DFT results

amorphous InGaZnO4 (a-InGaZnO4), Zn atom (bonded to 5 O; 2.40 Å from the defect) at interstitial H (charge -1; as a hydroxyl; nearest metals Zn at 2.4 Å, In at 2.6 Å, In at 2.6 Å, Zn at 2.8 Å and In at 3.2 Å)
functional: HSE06 on r²SCAN geometries
remark: such values missed their lab check; a learned potential made the glass; it may ionize in a larger cell; metals trap two of the electrons, and in HSE06 such forms are almost never as stable as charge +1; includes a lasting rearrangement of the glass
⁶⁷Zn quadrupole coupling C_Q (eQV_zz/h): -15.0 MHz